With r2SCAN+U, we obtain for trigonal LiV2O2F (P-3m1) a maximum local moment m_max of 2.11 μ_B, a saturation magnetization of 0.00 T and an energy gain of the FM state over the most stable alternative spin configuration of -59 meV per magnetic atom.
Calculations on monoclinic GeW2O6 (C2/c) with r2SCAN+U yield a maximum local moment m_max of 0.39 μ_B, a saturation magnetization of 0.00 T and an energy gain of the FM state over the most stable alternative spin configuration of -3 meV per magnetic atom.
Calculations on orthorhombic Cu3O2 (Cmmm) with HSE06 yield a maximum local moment m_max of 0.71 μ_B, a saturation magnetization of 0.00 T and an energy gain of the FM state over the most stable alternative spin configuration of -11 meV per magnetic atom.
Calculations on rhombohedral CrSiS3 (R-3) with r2SCAN+rVV10 yield a maximum local moment m_max of 2.75 μ_B, a saturation magnetization of 0.00 T and an energy gain of the FM state over the most stable alternative spin configuration of -34 meV per magnetic atom.
Calculations on PrReOsSi2 (I-4m2) with r²SCAN (remark: 4f moments left out; the magnetic order is undecided) yield a maximum local moment m_max of 0.14 μ_B, a saturation magnetization of 0.04 T, an absolute spin polarisation at the Fermi level of 6 % and an energy gain of the FM state over the most stable alternative spin configuration of 2 meV per magnetic atom.
With r²SCAN, we obtain for cubic HfCo5 (F-43m) a maximum local moment m_max of 1.92 μ_B, a saturation magnetization of 1.21 T, an absolute spin polarisation at the Fermi level of 54 % and an energy gain of the FM state over the most stable alternative spin configuration of 112 meV per magnetic atom.
With r2SCAN+U, we obtain for monoclinic CrVF4 (C2/m) (remark: the magnetic order is undecided) a maximum local moment m_max of 3.13 μ_B, a saturation magnetization of 1.07 T and an energy gain of the FM state over the most stable alternative spin configuration of 0.0 meV per magnetic atom.
Calculations on trigonal KMnHTe (P3m1) with r2SCAN+rVV10 yield a maximum local moment m_max of 3.43 μ_B, a saturation magnetization of 0.00 T and an energy gain of the FM state over the most stable alternative spin configuration of -70 meV per magnetic atom.
With r2SCAN+U, we obtain for orthorhombic LaLuV2O6 (Pmn21) a maximum local moment m_max of 1.45 μ_B, a saturation magnetization of 0.00 T and an energy gain of the FM state over the most stable alternative spin configuration of -31 meV per magnetic atom.
Calculations on tetragonal Rb5PdO2Te (P4/mmm) with r2SCAN+rVV10 yield a maximum local moment m_max of 0.44 μ_B, a saturation magnetization of 0.00 T and an energy gain of the FM state over the most stable alternative spin configuration of -6 meV per magnetic atom.
With r²SCAN, we obtain for cubic Co2AlSi (Fm-3m) a maximum local moment m_max of 0.74 μ_B, a saturation magnetization of 0.33 T, an absolute spin polarisation at the Fermi level of 56 % and an energy gain of the FM state over the most stable alternative spin configuration of 59 meV per magnetic atom.
Calculations on cubic InW2O6 (Fm-3m) with r2SCAN+rVV10 (remark: the magnetic order is undecided) yield a maximum local moment m_max of 0.05 μ_B, a saturation magnetization of 0.02 T, an absolute spin polarisation at the Fermi level of 1 % and an energy gain of the FM state over the most stable alternative spin configuration of 1 meV per magnetic atom.